## ScZrZn2 in Fm-3m
PET-MAD-S 1.6 (machine-learned potential) results
Voigt–Reuss–Hill shear modulus: 18.76 GPa
Hill-averaged Young's modulus: 52.23 GPa
elastic stiffness coefficient c11: 86.29 GPa
elastic stiffness coefficient c12: 77.91 GPa
elastic stiffness coefficient c44: 44.44 GPa
Poisson's ratio (Voigt–Reuss–Hill average): 0.392

## monoclinic LuPdAu3 in Cm
PET-OMat-S (machine-learned potential) results
Voigt–Reuss–Hill shear modulus: 39.78 GPa
Hill-averaged Young's modulus: 107.6 GPa
highest Γ-point phonon frequency of the simulation cell: 127.8 1/cm
ΔH_mix relative to LuPd4 (I4/m) and LuAu4 (I4/m): -31.94 meV per atom
Poisson's ratio (Voigt–Reuss–Hill average): 0.352
isotropic aggregate VP: 3.327 km s⁻¹